Simulation summary

crystal & symmetry & lab value & functional & remark & formation energy per atom [eV atom⁻¹] \\
\hline
silicon diselenide & P-3m1, trigonal & SiSe2 (phase not stated): formation enthalpy = -177.6 kJ/mol (single crystal, 298.15 K, fluorine combustion calorimetry) & r²SCAN+D3(BJ) & - & -0.39 \\
SrSnZnSb2 & Cmc21 & - & PET-MAD-S 1.6 (machine-learned potential) & - & -0.47 \\
Ca2TaPt4Si3 & P-4m2, tetragonal & - & GGA-PBEsol & - & -0.88 \\
Co3Pd2Ge3 & P3m1 & - & MACE-MPA-0 (machine-learned potential) & - & -0.01 \\
CsGeH & P21/m, monoclinic & - & r²SCAN & - & -0.22 \\
BaIrAlO6 & P-31c, trigonal & - & MS2 & doubtful: it includes the strain energy of another functional's geometry & -1.90 \\
Zn4SnS5 & R-3m & - & GGA-PBEsol & - & -0.51 \\
CaAl2As2 & R-3m, rhombohedral & - & HSE & - & -0.81 \\